r2SCAN run on bulk 2H-MoS2, He_i diffusion, charge state 0 (remark: this method missed its lab check) finished: ΔEm for migration in the (0 0 1) plane = 0.90 eV